one N2 molecule on free-standing graphene with a divacancy was studied in HSE06-D3(BJ) on r2SCAN+rVV10 geometries (remark: r2SCAN+rVV10 missed its lab check on the few such cases measured; bonds of the sheet break open; the gas bonds to the opening on its way, and may stay there; the molecule splits and forms again on the way; the molecule can also react with the sheet; partly strain, at r2SCAN+rVV10's lattice constant), where its ΔE (free gas → permeation TS) equals 3.09 eV and its ΔE‡ for passage through the sheet from the physisorption well equals 3.21 eV. Within r2SCAN+rVV10, a single H2 molecule on a pristine free-standing 1H-MoS2 monolayer (remark: r2SCAN+rVV10 missed its lab check on the few such cases measured; the gas bonds to the opening on its way, and may stay there; the molecule splits and forms again on the way) is found to have a ΔE (free gas → permeation TS) of 4.31 eV. Within RPBE-D3(0) on r2SCAN+rVV10 geometries, the system of one Ar atom and a single unsupported 1H-WSe2 sheet without defects (remark: r2SCAN+rVV10 missed its lab check on the few such cases measured; bonds of the sheet break open; new bonds form within the sheet; partly strain, at r2SCAN+rVV10's lattice constant) is found to have a ΔE (free gas → permeation TS) of 10.40 eV. Within HSE06-D3(BJ) on r2SCAN+rVV10 geometries, one O2 molecule on pristine freestanding 1L InSe (remark: r2SCAN+rVV10 missed its lab check on the few such cases measured; the gas bonds to the opening on its way, and may stay there; the molecule can also react with the sheet; partly strain, at r2SCAN+rVV10's lattice constant) is found to have a ΔE (free gas → permeation TS) of 3.32 eV and a ΔE‡ for passage through the sheet from the physisorption well of 3.42 eV. single He atom on free-standing h-BN (monolayer), divacancy was studied in RPBE-D3(0) on r2SCAN+rVV10 geometries (remark: r2SCAN+rVV10 missed its lab check on the few such cases measured; partly strain, at r2SCAN+rVV10's lattice constant), where its ΔE (free gas → permeation TS) equals 2.02 eV and its ΔE‡ for passage through the sheet from the physisorption well equals 2.04 eV. Within HSE06-D3(BJ) on r2SCAN+rVV10 geometries, one He atom on free-standing monolayer 1H-MoS2 with a hole of one ring (three Mo and three S columns) (remark: r2SCAN+rVV10 missed its lab check on the few such cases measured; the empty sheet may be in a higher spin state; partly strain, at r2SCAN+rVV10's lattice constant; only a gas that has settled in a well meets a barrier) is found to have a ΔE (free gas → permeation TS) of -0.031 eV.